We ran HSE06 hybrid DFT on the (11-20) surface of La3Bi2S [P-3m1] (4.5 Å film) and found that its DOS within ~0.2 eV of EF is 0.377 states/eV per atom.
We ran DFT (PBEsol) on the (10-10) face of intermetallic Zr2Ga [P6_3/mmc] (t_film = 4.2 Å) and found that its DOS within ~0.2 eV of EF is 1.600 states/eV per atom.
When the (0 1 0) face of calcium iridium germanide Ca3Ir2Ge4 [C2/m] (t_film = 4.3 Å) is calculated with DFT (PBEsol) (remark: doubtful), the DOS within ~0.2 eV of EF is 0.634 states/eV per atom.
When Sr4Mg3Ag [P4/mmm] is calculated with vdW-DF3-opt2, the DOS within ~0.2 eV of EF is 0.820 states/eV per atom.
When the (100) surface of TiAl2 [Pmmn] (7.7 Å film) is calculated with r²SCAN+rVV10, the DOS within ~0.2 eV of EF is 0.797 states/eV per atom.
When the (100) surface of Mn2AlSi [I4/mmm] (3.7 Å film) is calculated with r²SCAN+rVV10 (remark: doubtful), the DOS within ~0.2 eV of EF is 0.517 states/eV per atom and the spin polarisation in the vicinity of the Fermi level is -67.21 %.
When the (110) surface of Pd3AuZn4 [P4/mmm] (8.2 Å film) is calculated with DFT (PBEsol) (remark: doubtful), the DOS within ~0.2 eV of EF is 0.455 states/eV per atom.
When intermetallic LaAuInGa2 [Imm2] is calculated with r²SCAN+D3(BJ), the DOS within ~0.2 eV of EF is 0.268 states/eV per atom.
We ran DFT-LDA on the (0 1 0) face of cobalt chromium phosphide CoCrP2 [P2_1/m] (t_film = 7.7 Å) and found that its DOS within ~0.2 eV of EF is 0.923 states/eV per atom, its spin polarisation in the vicinity of the Fermi level is -5.70 % and its largest atomic spin magnetic moment is 1.101 μ_B.
When the (100) surface of Sc2CoAl4Ge2 [I4/mmm] (6.0 Å film) is calculated with DFT (PBEsol), the DOS within ~0.2 eV of EF is 0.569 states/eV per atom.
When the (1 1 0) face of intermetallic GdAu2In [Fm-3m] (t_film = 7.3 Å) is calculated with r2SCAN meta-GGA, the DOS within ~0.2 eV of EF is 0.536 states/eV per atom, the spin polarisation in the vicinity of the Fermi level is -7.52 % and the largest atomic spin magnetic moment is 6.860 μ_B.
We ran HISS on the (010) surface of V2CuGa [P21/m] (6.2 Å film) and found that its DOS within ~0.2 eV of EF is 0.483 states/eV per atom.
When the (1 1 0) face of intermetallic PdNiZnIn [F-43m] (t_film = 10.9 Å) is calculated with GAM, the DOS within ~0.2 eV of EF is 0.539 states/eV per atom.
We ran r²SCAN+rVV10 on the (1 0 0) face of nickel hafnium germanide Ni2HfGe2 [I4/mmm] (t_film = 7.6 Å) and found that its DOS within ~0.2 eV of EF is 0.841 states/eV per atom.
We ran r2SCAN meta-GGA on the (11-20) face of zirconium niobium aluminum carbide ZrNb3Al2C2 [P3m1] (t_film = 6.3 Å) and found that its DOS within ~0.2 eV of EF is 0.630 states/eV per atom.
We ran r2SCAN meta-GGA on the (11-20) face of intermetallic PtPdNi2 [R-3m] (t_film = 4.0 Å) and found that its DOS within ~0.2 eV of EF is 0.995 states/eV per atom, its spin polarisation in the vicinity of the Fermi level is -65.49 % and its largest atomic spin magnetic moment is 1.026 μ_B.
We ran DFT (PBEsol) on the manganese zinc carbide Mn2ZnC [P6_3/mmc] and found that its DOS within ~0.2 eV of EF is 0.557 states/eV per atom, its spin polarisation in the vicinity of the Fermi level is 13.44 % and its largest atomic spin magnetic moment is 1.848 μ_B.
When the (1 1 0) face of Heusler TiNi2Al (t_film = 8.2 Å) is calculated with WC, the DOS within ~0.2 eV of EF is 0.722 states/eV per atom.
When the (101) surface of NdFe2Si2 [I4/mmm] (7.3 Å film) is calculated with PBEsol+U+SOC, the DOS within ~0.2 eV of EF is 0.894 states/eV per atom, the largest atomic spin magnetic moment is 2.798 μ_B and the largest orbital moment magnitude on any atom is 1.653 μ_B.
We ran HSE06 hybrid DFT on the (0 1 0) face of intermetallic MnFe4Ni [Amm2] (t_film = 8.5 Å) and found that its DOS within ~0.2 eV of EF is 0.225 states/eV per atom, its spin polarisation in the vicinity of the Fermi level is -12.91 % and its largest atomic spin magnetic moment is 4.194 μ_B.
We ran HSE06 hybrid DFT on TiCo2Ge [Fm-3m] and found that its DOS within ~0.2 eV of EF is 0.122 states/eV per atom, its spin polarisation in the vicinity of the Fermi level is 99.98 % and its largest atomic spin magnetic moment is 1.387 μ_B.
We ran r²SCAN+D3(BJ) on BaCaPt2Ga2 [P-3m1] and found that its DOS within ~0.2 eV of EF is 0.488 states/eV per atom.
When the (0 0 1) face of intermetallic HfPd8Al2 [Immm] (t_film = 18.2 Å) is calculated with DFT (PBEsol), the DOS within ~0.2 eV of EF is 0.323 states/eV per atom.
When MoSi2-type Au2Al is calculated with MVS, the DOS within ~0.2 eV of EF is 0.237 states/eV per atom and the Fermi velocity averaged over the Fermi surface is 11.87 10⁵ m/s.